PBEsol+SOC run on FePO4 (ferric phosphate) in I41/a, 6 GPa finished: net magnetic moment μ = 0.83 Bohr magnetons per atom
HSE06+D3(BJ) run on Hf3VS8 in R-3m (remark: doubtful) finished: net magnetic moment μ = 0.08 Bohr magnetons per atom
HISS run on SrMnSb2 in P4/nmm, -0.75% biaxial strain in the (001) plane finished: net magnetic moment μ = 0.00 Bohr magnetons per atom
HSE06 run on Mn4FeRu3Ni4Al4 in P-43m finished: net magnetic moment μ = 1.39 Bohr magnetons per atom
HSE06 run on Mn5CoSn6 in Immm finished: net magnetic moment μ = 1.74 Bohr magnetons per atom
GAM run on SrNiMnGe2 in I-4m2, -1% (110) biaxial strain finished: net magnetic moment μ = 0.70 Bohr magnetons per atom
TASK run on LiFeHfSnO6 in R3, same cell size and shape as LiFeHfTiO6 finished: net magnetic moment μ = 0.50 Bohr magnetons per atom
sX-LDA run on PbMoF6 in P312 finished: net magnetic moment μ = 0.25 Bohr magnetons per atom
r²SCAN-L run on TiAlO3 in R-3 finished: net magnetic moment μ = 0.20 Bohr magnetons per atom
vdW-DF-C09 run on FePSe4 in C2/m finished: net magnetic moment μ = 0.17 Bohr magnetons per atom
r2SCAN run on tetragonal rutile vanadium dioxide, +1.5% [110] uniaxial strain, lateral dimensions fixed finished: net magnetic moment μ = 0.33 Bohr magnetons per atom
BEEF-vdW run on Mn4Pt2ZnCu in C222 finished: net magnetic moment μ = 0.01 Bohr magnetons per atom